[r2SCAN meta-GGA] ordered WSi0.5Ge1.5 (space group Amm2, no. 38) (remark: doubtful: the cell and its end members may not have kept one structure): enthalpy of mixing ΔH_mix from the Cmcm end members WSi2 and WGe2 = 26.58 meV/atom